AuSn2Sb (R-3m) / r²SCAN / c-axis resistivity–mean free path product 10.42 10⁻¹⁶ Ω m²
Co2AlSi2 (P-3m1) / PBEsol / c-axis resistivity–mean free path product 20.90 10⁻¹⁶ Ω m²
BaZn2AgGe (I4mm), on the lattice of BaMg2AgGe / PBEsol / c-axis resistivity–mean free path product 19.48 10⁻¹⁶ Ω m²
MoV2C2 (R-3m), at the lattice parameters of TiV2C2 / r²SCAN / c-axis resistivity–mean free path product 6.089 10⁻¹⁶ Ω m²
TaAuZn4 (P6/mmm) / PBEsol / c-axis resistivity–mean free path product 8.800 10⁻¹⁶ Ω m² / Voigt-Reuss-Hill Poisson ratio ν_VRH 0.344 / longitudinal wave speed c_L in a polycrystal 4.122 km s⁻¹ / shear sound speed (polycrystalline) 2.009 km s⁻¹ / Debye temperature Θ_D from the average sound velocity 273.1 K
InAu2ZnAl (P3m1) / PBEsol / c-axis resistivity–mean free path product 14.05 10⁻¹⁶ Ω m²
SrCa2LaRu (P4/mmm) / r²SCAN / c-axis resistivity–mean free path product 23.94 10⁻¹⁶ Ω m²
La2Pd2GaAs (P-6m2) / r²SCAN / c-axis resistivity–mean free path product 18.25 10⁻¹⁶ Ω m²